Computed values

HSE06 gives O vacancy with 2 added F atoms near the monoclinic HfO2(001)/amorphous SiO2 interface (2.5 Å from interface 1 in m-HfO2) (remark: one site in one model; shallow levels aren't counted) a stable charge state with the Fermi level at the VBM of monoclinic HfO2 of 2 e and a stable q for E_F = CBM of monoclinic HfO2 of 0.00 e.